Simulation summary

We ran HSE06, without spin-orbit coupling on Al32O47 (C2) (wavelength: 193, thickness: 2000, diameter: 50, bias: 3, gap: HSE06, bands: semilocal, electron mobility: 219, hole mobility: 1.7) (remark: with an input set by hand) and found that its computed band gap in the photodiode is 4.84 eV.
When monoclinic Sr2CdTeO6 (#14) is calculated with r2SCAN's bands and phonons, by Fröhlich's formula, the Fröhlich coupling α of the more strongly coupled carrier is 5.5.
When a trigonal BeGe4Te5(11-20) slab (#156) is calculated with r2SCAN+rVV10, the surface energy is 0.48 J/m2.
When Ba4SnTeS4 (P1) is calculated with r2SCAN+rVV10, the volume is 33.9 Å³/atom.